Simulation summary

At the r2SCAN level, ordered Ta$_2$Ge$_{0.5}$Si$_{0.5}$ [P4/mcc] shows a shortest Ge–Ge distance of 2.56 Å, a shortest Si–Si distance of 2.56 Å and a nearest-neighbour Ta–Si distance of 2.61 Å.
At the HSE06 level, SrPb$_5$S$_6$ (strontium lead sulfide) [C2/m] shows a calculated E$_g$ (direct) of 1.49 eV, a calculated SOC-corrected band gap of 1.01 eV and a calculated minimum vertical band gap in the presence of SOC of 1.01 eV.